Calculated properties

Compound  Symmetry  Functional  Remark  Bulk bandgap retention at the surface with a semilocal functional [%]
BeP2  C2/c, #15  derived from a search for surface states (r²SCAN)  may differ on a face or cut of like energy  97